Simulation summary

Calculations on Zn substitutional for Al at the θ-CuAl2 (211) twin boundary (most favorable segregation site, 1 solute per 0.74 nm²) with r2SCAN meta-GGA yield a shortest Zn-Cu distance from the solute of 2.46 Å, a shortest Zn-Al distance from the solute of 2.54 Å, a Bader charge of the Zn solute of -0.47 e and a Voronoi volume of the Zn solute of 15.2 Å³.